{"compound": "Ca2FeBiO6", "space_group": "C2/m", "method": "HSE12", "remark": "not the ground state", "magnetization M [μB/atom]": 0.5}